DFT results

With r2SCAN+D3(BJ), we obtain for substitutional arsenic on the sulfur site (site 3 of 4) in tungsten molybdenum vanadium sulfide W2MoVS8 in No. 44 (sublattice concentration 1/16) a substitution energy of 2.30 eV.